First-principles data

Compound, Symmetry, System, Method, Result, measured
Sn2Ge2SSe3, "Pm, monoclinic", superlattice with 4/4 periodicity, r2SCAN+rVV10, direction-averaged hole mass mh (harmonic mean) 0.318 m_e, -
Ca2PN3, "Cmc2_1, orthorhombic", -, r2SCAN meta-GGA, optical absorption threshold at 10 per micron 3.792 eV; optical reflectance for 589 nm light 14.03 %; index of refraction at 589 nm 2.198; imaginary part of the refractive index at 589 nm 0.000; index of refraction at 193 nm 2.435; imaginary part of the refractive index at 193 nm 1.009, -
Ca2Sn2AsP, "P4mm, tetragonal", -, PET-OMAD-S (machine-learned potential), Voigt–Reuss–Hill shear modulus 19.99 GPa; Young's modulus (Voigt–Reuss–Hill average) 52.40 GPa; single-crystal elastic constant C11 78.35 GPa; single-crystal elastic constant C12 48.45 GPa; single-crystal elastic constant C13 15.59 GPa; single-crystal elastic constant C33 99.62 GPa, -
KNaNb2O6, "P4mm, tetragonal", superlattice with 2/2 periodicity, GGA-PBEsol, optical reflectance for 589 nm light 20.72 %; index of refraction at 589 nm 2.671; imaginary part of the refractive index at 589 nm 0.000; index of refraction at 193 nm 1.140; imaginary part of the refractive index at 193 nm 0.511, "Na0.5K0.5NbO3 (alloy, Amm2): refractive index = 2.247 (film, at 670 nm, in the basal plane, 298 K, waveguide refractometry)"